Within SevenNet-l3i5 (machine-learned potential), monoclinic Ca2O3Zn (P21/m) (remark: without LO-TO splitting) is found to have a highest zone-center phonon of 505 cm-1.